Simulation summary

NaZnAsO4·2H2O [P-1] by HSE → calculated energy gap 5.28 eV